Computed values

[rev-vdW-DF2] the reaction Co(CH3CH(CH2)CH3)(tmeda)Cl* → Co(tmeda)Cl* + CH3CH(CH2)CH3* on Al/Co-terminated CoAl(110), tmeda: tetramethylethylenediamine (remark: this method missed its lab check; a bond is so stretched that an adsorbate may be little more than its pieces; no saddle was found on the path; further bonds break past the saddle): E_max(proposed path) − E(adsorbed reactant) = 0.10 eV
[r²SCAN+rVV10] (0001) surface of AlN with three fluorine atoms for every four outermost aluminum atoms, surface F atom (bonded to Al; 0.1 Å below the adsorbate-free surface's top heavy atom; one of 6 alike) beside intact adsorbed acetylacetone (enol), θ = 1.00 nm⁻² (remark: the slab has an unscreened polarization field; a bond of the surface opens): F–Al bond length = 1.66 Å
[DD-r²SCAN] Si₂N₂O (disilicon dinitride oxide) (Cmc2₁), vanadium at the silicon position, spin-polarized, total moment 0 μB at charge state +1 and 1 μB at charge state 0 (remark: such values missed their lab check): emission linewidth at 0 K for electron capture by the +1 charge state = 0.65 eV, spectral width of the emission at T = 0 K (h⁺ capture, initial q = 0) = 0.63 eV
[r²SCAN+rVV10] polar orthorhombic Hf₀.₅Zr₀.₅O₂ (space group 29) with cation-site Sr at 6.25% and compensating O vacancies on 3.12% of the O sublattice, (111) epitaxial film, biaxial strain of 0%, alloy modelled by one Hf₁₅Zr₁₅Sr₂O₆₂ SQS, spatially uniform switching where the spacer layers turn polar and the polar layers turn into spacers: V_TS per cation = 34.09 Å3, theoretical band gap (at the transition state) = 4.21 eV
[DD-PBE0 on HSE06 geometries] hexagonal La2O3 (P-3m1), Ge on La's site next to Si on La's site, charge -1, spin 1/2, about C1 symmetry, nucleus: La with 7 O at 2.32 to 2.75 Å, 3.86 Å from the atom with the most spin (remark: this charge is never the stable one; the isotropic part lacks core polarization): ¹³⁹La isotropic hyperfine coupling constant = 9.72 MHz, ¹³⁹La dipolar hyperfine term A_dip (A∥ = A_iso + 2A_dip) = 1.72 MHz
[r²SCAN-D4/SMD//B3LYP-D4 with no outer waters] reaction of [Fe(C₆H₅N₃)(H₂O)₅]³⁺ with C₆H₅N₃ in water to yield [Fe(C₆H₅N₃)₂(H₂O)₄]³⁺ and H₂O, ligand, in any protonation state: benzotriazole (remark: the same calculation in ωB97M-V/SMD missed its lab check; the method's mean absolute error on like measurements is 10.1 log units): decadic logarithm of the complexation constant at 25 °C = 2.2
[ωB97M-V/SMD//B3LYP-D4] aqueous SnF3-OSn(OH)3, before any attack on the bond shown by the dash: WBI of the Sn–O bond to the leaving group = 0.82, partial charge on the central Sn from IAO population analysis = 2.23 e, charge of the departing O atom in the intrinsic atomic orbital basis = -1.00 e, highest occupied orbital eigenvalue ε_H = -11.684 eV, LUMO energy level (E_LUMO, potentially a diffuse state) = -1.224 eV
[r²SCAN+rVV10] O vacancy with added N near the interface of amorphous SiO₂ on monolayer MoS₂, z = 1.8 Å into amorphous SiO₂, with z = 0 at interface 1 (remark: one site in one model; not checked against measurements): energy of the passivation reaction with N₂ molecules as the atom reservoir, Fermi level at the mid-gap of monolayer MoS₂, exothermic < 0 = -0.80 eV, passivation reaction energy (negative if exothermic) from NH3, releasing 3/2 H2 (Fermi level at mid-gap of monolayer MoS2) = 0.19 eV
[r²SCAN] o-phase Hf₀.₅Zr₀.₅O₂ MIM stack with TiN(111) as both electrodes, Ti atom (bonded to 3 N at 2.04 to 2.13 Å, 1 O at 2.25 Å and 1 Si at 2.57 Å; bonded to the added Si; in the electrode's outer plane that the polarization points towards) at Si on Zr's site (2.1 Å into the orthorhombic Hf0.5Zr0.5O2 from the electrode's outer plane that the polarization points towards) in a stack (remark: one small model of the interface; includes a wider rearrangement of the stack; atoms move off their sites; the stack's own moments are left out): ground-state net Bader charge on the titanium atom = 1.37 e
[LDA + Kubo-Greenwood on PBEsol geometries] Ru (P63/mmc), randomly placed Mo atoms on Ru sites, 3.1 per 100 lattice sites, atoms at rest, averaged over directions: ρ_res = 3.5 uOhm cm, residual electrical resistivity normalized by defect concentration = 1.1 μΩ cm per % of sites
[HSE] BN (F-43m), Mg on B's site next to interstitial H, charge +1, spin 1/2, about Cs symmetry, nucleus: N with 3 B at 1.52 Å and 1 Mg at 1.86 Å, with the most spin (remark: probably depends on the cell's size): ¹⁴N isotropic hyperfine coupling constant = 15.3 MHz, nitrogen-14 anisotropic hyperfine parameter (A∥ − a)/2 = 18.8 MHz, site spin magnetisation (Voronoi-cell integration) = 0.327 electrons, s-orbital spin population in the atom's PAW sphere = 0.010 electrons, integrated p spin density inside the atomic PAW sphere = 0.249 electrons
[PBEsol on rescaled r²SCAN geometries] ZrSi₂ (zirconium disilicide) (Cmcm), substrate-free layer, 1.19 nm thick, parallel to the (110) plane, 20 atomic planes, both surfaces truncated at the Si plane 0.37 Å above the next Si plane (remark: this method missed its lab check on elements' work functions): electron work function = 4.95 eV
[PBEsol on rescaled r²SCAN geometries] Pd₂Si (palladium silicide) (P6̄2m), substrate-free layer, 1.25 nm thick, parallel to the (0001) plane, 7 atomic planes, Pd/Si termination top and bottom, bulk-truncated distance to the next Pd/Si layer 1.75 Å, 300 K, I ∥ [11̄00] (remark: not checked against measurements): ballistic conductance per unit width for a Fermi level shift of -0.2 eV = 4.86 G₀/nm, ballistic conductance per unit width for a Fermi level shift of -0.1 eV = 4.17 G₀/nm, ballistic conductance per unit width for a Fermi level shift of +0.1 eV = 4.50 G₀/nm, ballistic conductance per unit width for a Fermi level shift of +0.2 eV = 5.17 G₀/nm
[ωB97X-D3(BJ)] activated complex through which Si₂H₆ oxidatively adds to IrCl₃ in the gas phase to yield Ir(SiH₃)₂Cl₃, on the triplet potential energy surface: absolute frequency of the imaginary mode = 281 cm^-1, length of the additional Ir-H bond between the two reactants = 1.96 Å, order of the additional iridium-hydrogen bond between the two reacting species from Mayer analysis = 0.24, net Hirshfeld charge on the first reactant moiety = -0.28 e, net unpaired spin population on the atoms from the first reactant = 1.66
[r²SCAN with a full core hole] a-InGaZnO₄ model prepared by cooling at 270 K/ps, O atom (neighbours Ga at 1.82 Å (which has 4 O), Ga at 1.94 Å (5 O), Zn at 1.99 Å (4 O)), quenched structure 8, no defects, broadening of 1 eV, energy axis shifted so the ZnO peak matches experiment (remark: such values missed their lab check; a learned potential made the glass): O K-edge onset energy (σ = 0.25 Mb) = 531.93 eV, spectral centroid E_c of the oxygen K-edge absorption in the range 528 to 548 eV = 539.15 eV, O K-edge XANES peak energy (peak 1 of 4) = 534.2 eV, position of the 2nd of 4 oxygen K-edge absorption peaks = 536.6 eV, O K-edge XANES peak position (peak 3 of 4) = 539.1 eV, O K-edge XANES peak energy (peak 4 of 4) = 542.8 eV
[r²SCAN] amorphous mixed oxide of indium, gallium and zinc in the atomic proportions 3:2:1, Ga atom (bonded to 4 O; 3.77 Å from the defect) at an O vacancy holding one H (charge +1; as H on metal; the missing O was bonded to 1 In, 1 Ga and 1 Zn; nearest metals Ga at 1.8 Å, Zn at 1.9 Å, In at 2.3 Å, Ga at 3.2 Å and Ga at 3.5 Å) (remark: not checked against measurements; a learned potential made the glass; without the cell's charged background, about 0.2 eV higher per unit of positive charge; with the core hole its sign may differ): initial-state contribution to the Ga 1s binding energy shift from the average over Ga atoms in the defect-free film = 0.29 eV, initial-state gallium 1s core-electron binding energy minus that of the same atom without the defect = 0.12 eV
[r²SCAN molecular dynamics] clean (100) surface of Si₀.₅Ge₀.₅ with a p(2×2) arrangement of buckled dimers, one impact of a neutral 50 eV Ar atom, at normal incidence, aim 0.1 Å from the highest Si, passing 0.10 Å from Si at depth 0.9 Å and 1.97 Å from Ge at depth 3.1 Å, slab at T = 0 K, depths relative to the highest host atom (positive below, negative above) (remark: one trajectory, not a mean): nearest-neighbor distance d_NN of the projectile at 31.1 fs = 2.41 Å, nearest-neighbor distance d_NN of the projectile at 55.5 fs = 2.27 Å, nearest-neighbor distance d_NN of the projectile at 109.6 fs = 3.44 Å, nearest-neighbor distance d_NN of the projectile at 160.9 fs = 2.80 Å, nearest-neighbor distance d_NN of the projectile at 228.9 fs = 3.39 Å, nearest-neighbor distance d_NN of the projectile at 288.9 fs = 4.06 Å
[r²SCAN-D4//ωB97X-D3(BJ)] reaction of W(CH₃)₆ with Si₂H₆ to form W(SiH₃)(CH₃)₅ and SiH₃CH₃ in the gas phase (remark: not checked against measurements): enthalpy change from reactants to products at 298 K = -50.5 kJ/mol
[ωB97M-V/SMD//B3LYP-D4 with no outer waters] reaction [Zr(OH)₂(H₂O)₆]²⁺ + C₂H₅NO₂ ⇌ [Zr(C₂H₄NO₂)(OH)(H₂O)₄]²⁺ + 3 H₂O in aqueous solution, ligand, in any protonation state: acetohydroxamate (remark: not checked against measurements, and ωB97M-V/SMD's mean absolute error on binding constants is 9.3 log units): log K_eq at 25 °C = 12.4, standard molar Gibbs energy of reaction at 25 °C = -70.6 kJ/mol
[r²SCAN molecular dynamics] rearranged form of bare β-Ga2O3(010), then modified (O replaced by 2 Cl: 0.7 per nm²), recoil ejection of GaCl from the surface, one trajectory at a recoil energy of 10.31 eV, collective outward-normal kick to GaCl including bridging ligands, 3 Ga-O and 1 Cl-Ga surface bonds, Ga 0.93 Å below the highest atom, 1.37 nm² cell, 0 K, departing species defined as the kicked atoms and any ligands hanging on them, excluding any that split off: surface-normal kinetic energy of the escaping fragment at 13.49 fs = 8.61 eV, surface-normal kinetic energy of the escaping fragment at 26.52 fs = 6.22 eV, surface-normal kinetic energy of the escaping fragment at 42.05 fs = 4.03 eV, surface-normal kinetic energy of the escaping fragment at 62.44 fs = 3.03 eV, surface-normal kinetic energy of the escaping fragment at 85.98 fs = 2.06 eV, surface-normal kinetic energy of the escaping fragment at 112.21 fs = 1.63 eV
[r²SCAN] C on As's site with added H near the interface of Al2O3 on As-terminated In0.5Ga0.5As(001), 3.8 Å deep in In₀.₅Ga₀.₅As, interface 1, top As-terminated In₀.₅Ga₀.₅As(001)/Al₂O₃ interface (remark: one site in one model; not checked against measurements): passivation energy referenced to molecular H₂ (negative = exothermic, E_F at mid-gap of In₀.₅Ga₀.₅As) = -0.75 eV
[GGA-PBEsol] hydroxylated monoclinic HfO2(-111), with 2.3 terminal OH and 2.3 bridging OH per nm², band of the O-H stretch of OH bonded to two Hf (2 modes per cell) at the reacting site before the step O-H* + HfCp2Cl2 → O-Hf(C5H5)2Cl* + HCl, 1.3 nm² cell (remark: not checked against measurements; other bonds also changed, which the equation doesn't show): I_IR per cell (E ⊥ surface) = 11 km/mol
[RPBE on r²SCAN geometries] Mo₂C (dimolybdenum carbide) (Pbcn), scandium diffusing by the vacancy mechanism, on the Mo site, paired with a V_Mo, axes a < c < b (remark: the same calculation in r2SCAN missed its lab check): diffusion activation energy at constant vacancy concentration = 2.55 eV
[r²SCAN ΔSCF on r²SCAN+rVV10 geometries] bare NiSi(010), in the setting Pnma, whose b is the shortest axis, Cl atom (bonded to Ta, and to Si of the surface) of intact adsorbed TaCl5, coverage 0.89 per nm² (remark: not checked against measurements; the thin slab distorts; the surface is metastable, as it has a lower form; at best metastable, as a reacted form is lower): ΔE_B(Cl 2p3/2) + Φ(adsorbate-free surface), relative to the average over 5 Cl bonded to Ta in gaseous TaCl₅ = -1.84 eV, initial-state part of the Cl 2p3/2 shift (relative to Cl bonded to Ta in gaseous TaCl5, a mean over 5 such atoms, after adding the adsorbate-free surface's work function) = 0.37 eV, final-state (screening) part of the Cl 2p3/2 shift (relative to Cl bonded to Ta in gaseous TaCl5, a mean over 5 such atoms, after adding the adsorbate-free surface's work function) = -2.21 eV
[HSE] ferroelectric lithium tantalate, platinum at the lithium position (Pt_Li) (remark: spin-orbit coupling matters here, and is left out; less sure for a partly filled d or f shell; the host's gap is unsure): charge-state transition level (+3/+1) referenced to the VBM = 3.24 eV, charge-state transition level (+3/+1) under the CBM = 2.18 eV, charge-state transition level (+1/−1) referenced to the VBM = 3.54 eV, charge-state transition level (+1/−1) under the CBM = 1.89 eV
[ωB97M-V//ωB97X-D3(BJ)] CuF(hfac) + e⁻ → CuF + hfac⁻ (gas-phase DEA), hfac: hexafluoroacetylacetonato (remark: not checked against measurements): thermochemical threshold at 0 K = -0.81 eV
[RPBE//r²SCAN+rVV10] hydroxylated alpha-Al₂O₃ (0001) surface with 15.3 bridging OH groups per square nanometre, reaction O-H* + O-AlEt2* → (O)2AlEt* + C2H6 (later ligand exchange; following O-H* + AlEt3 → O-AlEt2* + C2H6; the grafted Al is bonded to one O and one OH of the surface), slab model with a 1.37 nm² lateral cell (remark: not checked against measurements): best-site reaction energy, products separated = -2.13 eV
[RPBE on r²SCAN geometries] clean (111) surface of Cu₂O, recoil ejection of O from the surface, O sitting 0.01 Å below the top atom, 3-fold coordinated to substrate Cu, kicked straight out along the normal, lateral cell area 1.24 nm², 0 K (remark: not checked against measurements): unrelaxed binding energy of O (cost of removal as a neutral atom, all atoms fixed) = 5.89 eV
[r²SCAN] Ni atom inserted into amorphous Ta₂O₅, cell average, taking the minimum-energy configuration from each cell (remark: not checked against measurements; a learned potential made the glass): charge-state transition level (+3/+2) referenced to the VBM = 0.58 eV, charge-state transition level (+2/+1) referenced to the VBM = 2.74 eV, charge-state transition level (+1/0) referenced to the VBM = 3.12 eV
[RPBE] a single Co adatom on Cu(111) with Mn in a quarter of its top layer (remark: not checked against measurements; the added element's arrangement is assumed): lowest-barrier direction's hop activation energy = 0.057 eV
[LAK on r²SCAN geometries] amorphous In-Zn oxide (In:Zn = 1:5), O atom (bonded to 4 Zn; 2.69 Å from the defect) at two interstitial H from a split H2 (charge 0; as one H on metal and a hydroxyl; the metals nearest to either H are Zn at 1.7 Å, Zn at 1.7 Å, Zn at 2.3 Å, Zn at 2.4 Å and Zn at 2.6 Å) (remark: such values missed their lab check; a learned potential made the glass): ¹⁷O quadrupolar coupling constant C_Q = 2.54 MHz
[DD-r²SCAN] HfZrO₄ (HZO) (Pc), lanthanum–nitrogen complex (La_Hf–N_O), atomically ordered alloy, global-minimum geometry for each charge state q (remark: not checked against measurements): P_min (q = +2, E_F at VBM), lowest principal value of the elastic dipole tensor P_ij (P > 0 for expansion) = 16.1 eV, middle principal elastic dipole moment at charge +2, Fermi level at VBM (sign convention: positive expands the crystal) = 23.8 eV, P_1 in the +2 charge state for E_F = E_v (elastic dipole principal values ordered P_1 ≥ P_2 ≥ P_3, positive for dilatation of the crystal) = 32.6 eV